Simulation summary

Task: estimate the binary-encounter-Bethe (BEB) theory on G0W0 levels//ωB97X-D3(BJ) result for gaseous Si(NCO)2 (name: bis(isocyanato)silicon) (remark: not checked against measurements).
Answer: total electron-impact ionization cross section at 70 eV 11.9 Å², total electron-impact ionization cross section at 100 eV 11.9 Å², total electron-impact ionization cross section at 200 eV 9.92 Å², total electron-impact ionization cross section at 500 eV 6.04 Å² and total electron-impact ionization cross section at 1000 eV 3.72 Å²

Task: estimate the binary-encounter-Bethe (BEB) theory on G0W0 levels//ωB97X-D3(BJ) result for gaseous Co(SiH3)(CO)3 (name: tricarbonyl(silyl)cobalt) (remark: not checked against measurements).
Answer: total electron-impact ionization cross section at 70 eV 16.6 Å², total electron-impact ionization cross section at 100 eV 16.9 Å², total electron-impact ionization cross section at 200 eV 14.7 Å², total electron-impact ionization cross section at 500 eV 9.39 Å² and total electron-impact ionization cross section at 1000 eV 5.90 Å²

Task: estimate the binary-encounter-Bethe (BEB) theory on G0W0 levels//ωB97X-D3(BJ) result for gaseous NbO(NH2)3 (name: triamidooxoniobium) (remark: not checked against measurements; a structure keeps a stray imaginary mode).
Answer: total electron-impact ionization cross section at 70 eV 15.2 Å², total electron-impact ionization cross section at 100 eV 15.0 Å², total electron-impact ionization cross section at 200 eV 12.2 Å², total electron-impact ionization cross section at 500 eV 7.33 Å² and total electron-impact ionization cross section at 1000 eV 4.48 Å²

Q: What does binary-encounter-Bethe (BEB) theory on G0W0 levels//ωB97X-D3(BJ) give for gaseous GaMe3(PMe3) (name: trimethyl(trimethylphosphine)gallium) (remark: not checked against measurements)?
A: The total electron-impact ionization cross section at 70 eV is 27.0 Å², the total electron-impact ionization cross section at 100 eV is 26.0 Å², the total electron-impact ionization cross section at 200 eV is 20.4 Å², the total electron-impact ionization cross section at 500 eV is 12.0 Å² and the total electron-impact ionization cross section at 1000 eV is 7.36 Å².

Q: What does binary-encounter-Bethe (BEB) theory on G0W0 levels//ωB97X-D3(BJ) give for gaseous Y(OEt)3 (name: triethoxoyttrium) (remark: not checked against measurements)?
A: The total electron-impact ionization cross section at 70 eV is 28.4 Å², the total electron-impact ionization cross section at 100 eV is 28.0 Å², the total electron-impact ionization cross section at 200 eV is 22.6 Å², the total electron-impact ionization cross section at 500 eV is 13.4 Å² and the total electron-impact ionization cross section at 1000 eV is 8.16 Å².

Q: What does binary-encounter-Bethe (BEB) theory on G0W0 levels//ωB97X-D3(BJ) give for gaseous As(SiH3) (name: (silyl)arsenic) (remark: not checked against measurements)?
A: The total electron-impact ionization cross section at 70 eV is 9.03 Å², the total electron-impact ionization cross section at 100 eV is 8.20 Å², the total electron-impact ionization cross section at 200 eV is 5.89 Å², the total electron-impact ionization cross section at 500 eV is 3.20 Å² and the total electron-impact ionization cross section at 1000 eV is 1.88 Å².

Q: What does binary-encounter-Bethe (BEB) theory on G0W0 levels//ωB97X-D3(BJ) give for gaseous Zn(OH)(Me-amd) (name: (N,N'-dimethylacetamidinato)(hydroxo)zinc) (remark: not checked against measurements)?
A: The total electron-impact ionization cross section at 70 eV is 19.4 Å², the total electron-impact ionization cross section at 100 eV is 19.6 Å², the total electron-impact ionization cross section at 200 eV is 16.6 Å², the total electron-impact ionization cross section at 500 eV is 10.4 Å² and the total electron-impact ionization cross section at 1000 eV is 6.55 Å².

Q: What does binary-encounter-Bethe (BEB) theory on G0W0 levels//ωB97X-D3(BJ) give for gaseous SiH3(NHMe) (name: (methylamino)silane) (remark: not checked against measurements)?
A: The total electron-impact ionization cross section at 70 eV is 10.1 Å², the total electron-impact ionization cross section at 100 eV is 9.63 Å², the total electron-impact ionization cross section at 200 eV is 7.45 Å², the total electron-impact ionization cross section at 500 eV is 4.28 Å² and the total electron-impact ionization cross section at 1000 eV is 2.57 Å².